crystal, case, functional, remark, net atomic charge on the attacked Ge (Bader) [e], net Bader charge on the departing O [e], partial charge (Bader) on the attacking H of the molecule [e], transferred-H Bader charge [e]
GeO2 in non-crystalline form, "reaction Ge-O + H2 → Ge-H + H-O of one molecule with one Ge-O bond, at one 1.75 Å bond picked as typical, with the attacked Ge bonded to 4 O, and the leaving O to 2 Ge at an angle of 132° to the bond, at the transition state", r²SCAN+rVV10, a learned potential made the glass; reducing the cations instead may be far more favourable, 2.42, -1.25, -0.38, 0.47